Calculated properties

According to DFT (LDA), tetragonal GePPd2Sr (I4mm, #107) has an enthalpy of formation of -0.85 eV/atom.